Computed values

trigonal Ga₉S₃Se₅Te [No. 157], close dopant pair / SCAN (remark: doubtful: it includes the strain energy of another functional's geometry) / E_int of the pair (< 0 for attraction) 0.109 eV